First-principles data

amorphous InGaZnO₄, O atom (bonded to 2 In, 1 Ga and 1 Zn; 2.49 Å from the defect) at an O vacancy holding two H (charge 0; as two H on metals; the missing O was bonded to 2 In, 1 Ga and 1 Zn; nearest metals Ga at 2.1 Å, In at 2.2 Å, Zn at 2.3 Å, In at 2.5 Å and Zn at 3.2 Å); HSE06 on r2SCAN geometries (remark: such values missed their lab check; a learned potential made the glass); quadrupole coupling C_Q of ¹⁷O: -2.64 MHz